First-principles data

| compound | symmetry | method | ε″ (interband, 0.5 eV) | ε″ (interband, 0.75 eV) | ε″ (interband, 1 eV) | ε″ (interband, 1.25 eV) | ε″ (interband, 1.5 eV) | ε″ (interband, 2 eV) |
|---|---|---|---|---|---|---|---|---|
| NiSc2Si | P21/m, No. 11 | r2SCAN meta-GGA | 42 | 43 | 39 | 34 | 25 | 17 |